1. Rb2RhTe3O12 (R-3m, no. 166): r²SCAN Curie-Weiss temperature θ_CW -18 K
2. Na4MnGe2Se6 (C2, no. 5): r²SCAN Curie-Weiss temperature θ_CW -7.3 K
3. cobalt(II) fluorosulfate (P-3, no. 147): r2SCAN+U+rVV10 Curie-Weiss temperature θ_CW 3.2 K
4. C26H18Br2Cl2CuN4O6S2 (P-1, no. 2): r2SCAN+rVV10 Curie-Weiss temperature θ_CW -3.0 K
5. VO(SeO4) (C2/c): r²SCAN Curie-Weiss temperature θ_CW 6.3 K
6. Ag3ReCl7 (Cm, no. 8): r2SCAN+rVV10 Curie-Weiss temperature θ_CW -61 K
7. Sr2GaRuO6 (C2/m, no. 12): r²SCAN Curie-Weiss temperature θ_CW -232 K
8. Fe3O2(PO4)2 (P21/c, no. 14): r2SCAN+U Curie-Weiss temperature θ_CW -286 K
9. SrFeP2O7 (P21/c, no. 14): r2SCAN+U Curie-Weiss temperature θ_CW -4.4 K
10. Na2InVF8 (Cmmm, no. 65): r2SCAN+U Curie-Weiss temperature θ_CW -0.83 K
11. CoPdP2O7 (C2, no. 5): r2SCAN+U Curie-Weiss temperature θ_CW -20 K
12. Gd2H2I3Cl (P3m1, no. 156): r2SCAN+rVV10 Curie-Weiss temperature θ_CW -15 K